First-principles data

When Cl3CsSr (space group Cmcm) ((100) in-plane biaxial strain of +1.5%, no out-of-plane cell relaxation) is calculated with DFT (PBEsol), the electron band mass is 0.41 m_0.
We ran DFT-LDA on GeO8Si3 (space group C2/m) (-1.5% (100) biaxial strain) and found that its electron band mass is 0.54 m_0.